harmonic transition-state theory on RPBE//rev-vdW-DF2 run on reaction Rh(cod)(Cp)* → Rh(cyclo[CCHCHCHCH])(cod)* + H* on Rh(111), cod: 1,5-cyclooctadiene finished: log10 of the site-normalized backward rate constant in s⁻¹ at unit coverages, 300 °C = -1.5, log10 of the reactive sticking probability at 300 °C = -11.4
r²SCAN+rVV10 run on clean RuAl(110), Sn atom (bonded to 3 Cl, and to Ru of the surface) of intact adsorbed SnCl4, 1.00 nm⁻² coverage (remark: partly dissociated, with a bond stretched by over 18%; at best metastable, as a reacted form is lower) finished: distance from Sn to its nearest bonded Cl neighbour = 2.32 Å, longest Sn–Cl bond length = 2.78 Å, Sn–Ru(surf) bond length = 2.54 Å, perpendicular height above the outermost heavy atom of the adsorbate-free substrate = 2.4 Å
HSE06 hybrid DFT run on α-quartz silicon dioxide, interstitial boron, lowest-energy configuration for each charge state (remark: not checked against measurements) finished: P_min (q = -1, EF at VBM), lowest principal value of the elastic dipole tensor Pij (P > 0 for expansion) = -2.7 eV, middle of the three eigenvalues of the elastic dipole P, charge state q = -1, Fermi level pinned at the VBM, P > 0 for expansion = 5.6 eV, largest principal value of the elastic dipole tensor in charge state -1 with the Fermi level at the VBM (positive for lattice expansion) = 13.1 eV
HSE06 hybrid DFT run on polar orthorhombic (Pca21) Hf0.5Zr0.5O2 with Nb on 12.5% of the cation sites and N on 6.25% of the anion sites, stress-free, one quasi-random Hf14Zr14Nb4O60N4 cell (remark: not checked against measurements) finished: calculated Eg (counting any defect levels) = 4.00 eV
LAK on r²SCAN geometries run on amorphous Ga-Zn oxide (Ga:Zn = 1:1), Zn atom (bonded to 3 O and 1 H; to 4 O without the defect; 1.73 Å from the defect) at an O vacancy holding one H (charge -1; as H on metal; the missing O was bonded to 1 Ga and 3 Zn; nearest metals Ga at 1.5 Å, Zn at 1.7 Å, Zn at 1.8 Å, Zn at 2.0 Å and Ga at 3.3 Å) (remark: such values missed their lab check; a learned potential made the glass; metals trap two of the electrons, and in HSE06 such forms are almost never as stable as charge +1) finished: C_Q (e²qQ/h) of ⁶⁷Zn = -11.1 MHz
rev-vdW-DF2 run on (001) face of bare monoclinic HfO₂, ordered monolayer of the amine C6H7N (R-NH2 → RNH2*, R = phenyl), molecular coverage 2.53 nm⁻², 2 per periodic cell (remark: this kind of calculation missed its lab check; such tilts were far too large; includes a rearrangement of the surface) finished: average tilt of the tails away from the perpendicular to the surface = 38.5 °
HSE06 on r²SCAN+rVV10 geometries run on NbOI₂-structured monolayer NbOBr₂, +1% equibiaxial strain, relaxation seeded with a polar structure (remark: not checked against measurements) finished: 2D polarisation P∥ parallel to the layer = 157 pC/m, Z_eff per metal atom over its polar displacement = 9.2 e
r2SCAN meta-GGA run on amorphous indium gallium zinc oxide with an atomic ratio of In:Ga:Zn = 5:1:3, Zn atom (bonded to 4 O; 3.89 Å from the defect) at an O vacancy (charge 0; the missing O was bonded to 2 In, 1 Ga and 1 Zn; nearest metals In at 1.6 Å, In at 2.0 Å, Zn at 2.5 Å, Ga at 2.8 Å and Zn at 3.6 Å) (remark: not checked against measurements; a learned potential made the glass; with the core hole its sign may differ) finished: initial-state chemical shift of the Zn 1s binding energy from its mean in the defect-free film = 0.06 eV, initial-state Zn 1s core-level binding energy shift relative to the same atom in the defect-free structure = -0.12 eV